Calculated properties

| Formula | Space group | Case | Functional | Remark | Result |
|---|---|---|---|---|---|
| Mg2Pt4Pd2B (101) surface | I4/mmm, #139 | thickness t = 13.9 Å | GGA-PBEsol | doubtful | density of states within about 0.2 eV of the Fermi energy 0.548 states/eV per atom |
| HfV2SnS8 | Pm, #6 | atomically thin sheet, layer count 1 | rVV10 | - | density of states within about 0.2 eV of the Fermi energy 0.403 states/eV per atom; degree of spin polarisation around EF 86.00 %; largest single-site spin moment (m_max) 1.018 μ_B |
| AuCuIn4 (101) surface | P4/mmm, #123 | thickness t = 3.7 Å | r²SCAN+D4 | - | density of states within about 0.2 eV of the Fermi energy 0.444 states/eV per atom |
| Hf4NbC5 (100) surface | I4/m, #87 | thickness t = 10.8 Å | HSE06 | - | density of states within about 0.2 eV of the Fermi energy 0.141 states/eV per atom |
| Co3NiCu2 (11-20) surface | P-6m2, #187 | thickness t = 7.4 Å | HISS | doubtful: the cells may be in different spin or electronic states, so their differences needn't come from the stated change | density of states within about 0.2 eV of the Fermi energy 0.237 states/eV per atom; degree of spin polarisation around EF 20.34 % |
| Ca2CuFeO3S | - | (100) thin film, thickness t ≈ 8 Å | r²SCAN | doubtful: the cell isn't fully relaxed | density of states within about 0.2 eV of the Fermi energy 0.142 states/eV per atom; degree of spin polarisation around EF -13.58 %; largest single-site spin moment (m_max) 3.757 μ_B |
| tetragonal MnRh2Sb (100) surface | - | thickness t = 8.2 Å | r²SCAN+rVV10 | - | density of states within about 0.2 eV of the Fermi energy 0.497 states/eV per atom; degree of spin polarisation around EF 20.02 %; largest single-site spin moment (m_max) 4.452 μ_B |
| MnNi2Al3 (110) surface | P4/mmm, #123 | thickness t = 4.0 Å | HSE12 | - | density of states within about 0.2 eV of the Fermi energy 0.376 states/eV per atom; degree of spin polarisation around EF -19.50 %; largest single-site spin moment (m_max) 4.078 μ_B |
| MgHf5Ir6 | Immm | (001) surface, 13.0 Å film | r²SCAN | doubtful | density of states within about 0.2 eV of the Fermi energy 0.657 states/eV per atom |
| BaPd2SnSb | P21/m | (010) surface, 7.0 Å film | r²SCAN+SOC | - | density of states within about 0.2 eV of the Fermi energy 0.590 states/eV per atom |
| MoRhCo2 (11-20) surface | P3m1, #156 | thickness t = 4.0 Å | HSE06 | - | density of states within about 0.2 eV of the Fermi energy 0.292 states/eV per atom; degree of spin polarisation around EF 30.99 %; largest single-site spin moment (m_max) 2.260 μ_B |
| CaRuNiSi2 (100) surface | I-4m2, #119 | thickness t = 7.9 Å | BEEF-vdW | - | density of states within about 0.2 eV of the Fermi energy 0.492 states/eV per atom |
| BaGa3Al | I4mm | (100) surface, 13.6 Å film | N12 | doubtful | density of states within about 0.2 eV of the Fermi energy 0.459 states/eV per atom |
| Ti2Ge | P-62m | - | optPBE-vdW | - | density of states within about 0.2 eV of the Fermi energy 0.636 states/eV per atom |
| TiMnRhCo (110) surface | F-43m, #216 | thickness t = 4.2 Å | r²SCAN | doubtful | density of states within about 0.2 eV of the Fermi energy 0.694 states/eV per atom; degree of spin polarisation around EF -30.56 %; largest single-site spin moment (m_max) 3.840 μ_B |
| SrRh2Zn (10-10) surface | R-3m, #166 | thickness t = 7.6 Å | r²SCAN | - | density of states within about 0.2 eV of the Fermi energy 0.972 states/eV per atom |